Computed values

chlorine monofluoride (space group I4mm), (112)-oriented surface by r2SCAN+rVV10 (remark: perhaps lowered by a distortion) → surface energy 0.08 J/m2